formula	space group	case	method	remark	principal component of A(¹⁷O) with the smallest absolute value [MHz]	¹⁷O A-tensor eigenvalue of intermediate magnitude [MHz]	largest-magnitude principal value of the ¹⁷O hyperfine tensor [MHz]	A_iso^core(¹⁷O) [MHz]
ferroelectric orthorhombic HfO2	-	F–Sc complex (F_O–Sc_Hf), charge +1, spin 1/2, on the O site with 3 Hf at a mean 2.10 Å, about C1 symmetry, nucleus: O with 3 Hf at 2.06 to 2.14 Å, 2.67 Å from the atom with the most spin	hybrid DFT (HSE06)	a lower, rearranged state exists; the electron may be partly the host's own	1.26	1.48	-19.5	5.65
alpha-Al2O3	R-3c	Ru on Al's site, charge -2, spin 1/2, about C1 symmetry, nucleus: O with 4 Al at 1.79 to 2.09 Å, 4.31 Å from the atom with the most spin	hybrid DFT (HSE06)	this charge is never the stable one	-4.51	-4.63	-5.83	0.17